According to r2SCAN+D4+SOC, HgP2 in Pna2_1 (under uniaxial strain of -0.75% in the [001] direction) has a calculated minimum direct band gap of 1.691 eV.
According to HSE06+D3(BJ), MgBi2Te4 in R-3m (shear strain of +1.2% between the [0001] and [1-100] directions) has a calculated minimum direct band gap of 0.974 eV, a strain energy per atom of 0.474 meV atom⁻¹ and a σ_shear of 0.429 GPa.
According to hybrid DFT (HSE06), Si2CSn in Fmm2 ((010) biaxial strain, ε_∥ = +3%, ε_⊥ = 0) has a calculated minimum direct band gap of 0.291 eV, a strain energy per atom of 26.48 meV atom⁻¹ and a mean biaxial stress (tension positive) of 7.119 GPa.
According to Hartree-Fock+SOC, fergusonite LuNbO4 in C2/c has a calculated minimum direct band gap of 13.98 eV.
According to rVV10, strontium nitride hydride (Sr2NH) in P-3m1 (in the unit cell of Ba2NH) has a calculated minimum direct band gap of 1.632 eV.
At the HSE06+D3(BJ) level, H4SnP2F2 in C2/m ((001) biaxial strain, ε_∥ = -3%, ε_⊥ = 0) shows a calculated minimum direct band gap of 2.621 eV, a strain energy per atom of 7.092 meV atom⁻¹ and a mean biaxial stress (tension positive) of -2.928 GPa.
At the hybrid DFT (HSE06) level, BaPbTe2 in R3m shows a calculated minimum direct band gap of 1.939 eV.
At the LAK level, ZrTi2Se6 in P-3m1 (remark: doubtful: the gap is so narrow that the bands may be crossed or inverted) shows a calculated minimum direct band gap of 0.404 eV.
At the HSE03 level, KRbS in P6_3/mmc shows a calculated minimum direct band gap of 2.613 eV.
At the DD-r2SCANH level, IrSbS in P2_13 (in the unit cell of CoSbS) shows a calculated minimum direct band gap of 2.359 eV.
When La2O3 (C-form, Ia-3) is measured, the optical gap is 5.6 eV (film, onset of strong absorption, UV absorption edge). According to hybrid DFT (HSE06), hexagonal La2O3 in P-3m1 (+1.5% uniaxial strain along [11-20]) has a calculated minimum direct band gap of 5.448 eV.
At the DFT (r2SCAN) level, RbLiMg3O4 in Cm shows a calculated minimum direct band gap of 4.273 eV.